Simulation summary

- CaGaZn2 (R-3m): optB86b-vdW formation energy -0.25 eV/atom
- FeO6TlZn3 (R3m): LDA density of states within about 0.4 eV of the Fermi level 0.281 states/eV per atom, spin polarisation near the Fermi level -71.73 %, largest spin moment on one atom 2.431 μB
- I2La2Pb (R-3m), +1% biaxial (001) strain at constant perpendicular cell length: r2SCAN+rVV10 hole mass (harmonic mean over directions) 0.639 m_e, energy relative to the unstrained cell 1.567 meV/atom, mean in-plane stress, positive in tension 0.653 GPa
- Bi4MgO8 (P-1): r2SCAN+D3(BJ) electron effective mass 0.62 m_e
- S8TaTiVW (P2/m): r2SCAN+D3(BJ) formation energy -1.15 eV/atom
- AgBiZn (C2/m): PBEsol (remark: without LO-TO splitting) highest zone-center phonon 164 cm-1
- ordered MgSe0.125Te0.875 (Fmm2): r2SCAN+D3(BJ) electron effective mass 0.22 m_e
- SbPTe (P4/nmm): HSE12 calculated band gap 0.00 eV
- Hf3Si (Cmcm): BEEF-vdW volume 19.4 Å³/atom
- GaInLi2SSe3 (P1): PBEsol formation energy -0.89 eV/atom
- SrNiPb3 (I4mm): r2SCAN density 9.349 g/cm³, mean distance to the nearest neighbour 2.785 Å, lattice constant a 4.946 Å, lattice constant c 11.15 Å, mean distance from the Pb site to its first shell of neighbours 2.621 Å
- Cd2Zn4S3Se3 (P3m1): PBEsol electron effective mass 0.10 m_e
- As2BaCaSn (Cmc2_1): r2SCAN electron effective mass 0.61 m_e
- C2H6Hg (P21/c): mBEEF (remark: doubtful) electron effective mass 1.09 m_e
- Pd2Ti (I4/mmm), at 15 gigapascals: r2SCAN volume 14.2 Å³/atom
- BaNiO5Yb2 (Immm), -0.75% uniaxial deformation along [001]: PBEsol (remark: 4f moments left out) magnetic moment 0.13 μB/atom
- AgGaPdPt (P4mm): HSEsol density of states within about 0.2 eV of the Fermi level 0.206 states/eV per atom, mean Fermi velocity 11.11 10⁵ m/s
- BaGe2 (I4/mmm): HSE06 calculated band gap 0.00 eV [experimental value: BaGe2 (orthorhombic, Pnma): band gap = 1.0 eV]
- LiSe2Ti (R-3m), with the lattice vectors of LiCrSe2: HSE06 largest spin moment on one atom 0.887 μB
- MgSc2HfO6 (R3): MACE-MPA-0 (machine-learned potential) formation energy -3.50 eV/atom
- BaAgAlF6 (P312), at 3 GPa: HSEsol calculated band gap 4.95 eV
- Cl3V (C2/c), at 2 gigapascals: LDA magnetic moment 0.50 μB/atom
- ordered Sn0.125Si0.875 (P-4m2): PBEsol volume 21.6 Å³/atom
- Pd2Se3 (R-3m): r2SCAN+rVV10 formation energy -0.30 eV/atom
- Ga2NSb (P3m1): PBEsol density 6.332 g/cm³, mean distance to the nearest neighbour 2.222 Å, lattice constant a 3.163 Å, lattice constant c 33.33 Å, mean distance from the N site to its 4 nearest neighbours 1.952 Å
- FeInNV2 (P4/mmm), with the lattice vectors of FeCo2InN: PBEsol transverse speed of sound in a polycrystal 3.894 km/s, elastic Debye temperature 584.0 K
- SrTaBiO6 (P312): HSE06 formation energy -2.20 eV/atom
- MnSnTe4Tl2 (I-42m): HSE06 shear modulus (Hill average) 11.82 GPa, Young's modulus (Hill average) 29.78 GPa, largest spin moment on one atom 4.641 μB, Poisson's ratio (Hill average) 0.259, longitudinal speed of sound in a polycrystal 2.314 km/s, transverse speed of sound in a polycrystal 1.319 km/s
- Br6GeMn2 (P-31c): rev-vdW-DF2 formation energy -0.91 eV/atom
- Co5Pd4 (I4/mmm), NM calculation: MS-PBEl density of states within about 0.2 eV of the Fermi level 2.064 states/eV per atom
- As2Mg6Mn (P-62m), +0.75% uniaxial deformation along [0001]: HSE06 magnetic moment 0.47 μB/atom
- NbO6ScSr2 (I4/m): MACE-MPA-0 (machine-learned potential) (remark: without LO-TO splitting) highest zone-center phonon 769 cm-1